We ran HSE06 on r2SCAN geometries on an O atom (bonded to 3 In and 1 Zn; 2.84 Å from the defect) at interstitial H (charge -1; as H on metal; nearest metals In at 1.9 Å, In at 2.3 Å, Zn at 2.6 Å, Zn at 2.9 Å and In at 3.2 Å) in amorphous oxide of In and Zn in the atomic ratio 5:1 (remark: such values missed their lab check; a learned potential made the glass; usually not the lowest form at this charge) and found that its quadrupole coupling C_Q of ¹⁷O is -2.71 MHz.

We ran ωB97M-V//r2SCAN+rVV10 with a CCSD(T) cluster correction on the etch step (*O)3Si(OH) + HCl(g) → (*O)3SiCl + H2O(g) (HCl replacing OH) on amorphous SiO2 with 4.1 OH per nm² (at a site where one Si atom starts bonded to O at 1.60, O at 1.63, O at 1.64, O at 1.64 Å, 1.45 nm² cell) (remark: not checked against measurements; one patch of a glass that a learned potential made; one site of one small amorphous model; the surface is metastable, as it has a lower form) and found that its adsorption energy before reaction (negative if bound) is -0.32 eV, its reaction energy (from the separated reactants to the separated products) is 0.29 eV, its reaction energy (from the separated reactants to the adsorbed products, before desorption) is 0.11 eV and its desorption energy of the gaseous product is 0.18 eV.